First-principles data

PBEsol run on monoclinic In3GaAlP5 in #8 finished: hole effective mass (harmonic mean over directions) = 0.203 m0, G_Hill = 37.88 GPa, E_VRH = 97.00 GPa, νH = 0.280, calculated Vickers hardness (empirical relation) = 5.721 GPa
LDA run on tetragonal NaGaSiO4 in #82 finished: hole effective mass (harmonic mean over directions) = 2.658 m0
PBEsol run on monoclinic CaGaTaO5 in #15 finished: hole effective mass (harmonic mean over directions) = 2.258 m0, maximum zone-centre phonon frequency ω_max of the modelled cell = 892.2 1/cm
TASK run on SrP2O6 in C2/m finished: hole effective mass (harmonic mean over directions) = 2.475 m0
AM05 run on rhombohedral CaMgSe2 in #160 finished: hole effective mass (harmonic mean over directions) = 0.366 m0, energy difference ΔE with respect to the R-3m phase = 70.92 meV per atom
LDA run on tetragonal GaAl2N3 in #119, (001) plane strained biaxially by -1% (remark: doubtful) finished: hole effective mass (harmonic mean over directions) = 0.634 m0
PBEsol run on rhombohedral AlCdInO4 in #160 finished: hole effective mass (harmonic mean over directions) = 2.437 m0, G_Hill = 37.71 GPa, E_VRH = 105.0 GPa, elastic modulus C11 = 217.4 GPa, elastic modulus C12 = 121.6 GPa
PBEsol run on Ag2YGaSe4 in I-4 (remark: doubtful) finished: hole effective mass (harmonic mean over directions) = 1.662 m0
PBEsol run on orthorhombic NaAlH4 (sodium alanate) in #63 (remark: doubtful) finished: hole effective mass (harmonic mean over directions) = 1.307 m0
r2SCAN run on cubic Zn3CdO4 in #215 finished: hole effective mass (harmonic mean over directions) = 0.394 m0, enthalpy of mixing ΔH_mix from the F-43m end members ZnO and CdO = 24.41 meV per atom
r2SCAN+D3(BJ) run on monoclinic CdSbI in #11 finished: hole effective mass (harmonic mean over directions) = 0.217 m0
PBEsol run on ZnInGaTe4 in I-4 finished: hole effective mass (harmonic mean over directions) = 0.182 m0
rMS-RPBEl run on AgBS2 in I-42d finished: hole effective mass (harmonic mean over directions) = 0.820 m0
HSE06 run on monoclinic Mg2Y2Cu2As3P in #8 finished: hole effective mass (harmonic mean over directions) = 0.259 m0, enthalpy of mixing ΔH_mix from the P3m1 end members MgYCuP2 and MgYCuAs2 = 8.348 meV per atom
r2SCAN run on BaPbSn2F8 in Imm2 finished: hole effective mass (harmonic mean over directions) = 2.172 m0, G_Hill = 13.06 GPa, E_VRH = 35.11 GPa, maximum zone-centre phonon frequency ω_max of the modelled cell = 374.8 1/cm, νH = 0.345, polycrystalline longitudinal sound velocity = 3.157 km s⁻¹
AM05 run on KLi2Sb in R-3m finished: hole effective mass (harmonic mean over directions) = 0.296 m0